Calculated properties

When YCuSnS3 in P21/m is calculated with r2SCAN, the implicit (volume expansion) part of the temperature derivative of the energy gap at room temperature is -0.02 meV/K, the ΔE_g from zero-point lattice expansion is -1 meV and the thermal expansion (TE) correction to the static-lattice bandgap at room temperature is -5 meV.